## HfZrO4(010) surface [P21/m], 5.4 Å thick layer
DFT-PBE results
remark: doubtful: the cell's symmetry or starting geometry may have kept it from a lower structure
ionisation energy: 5.13 eV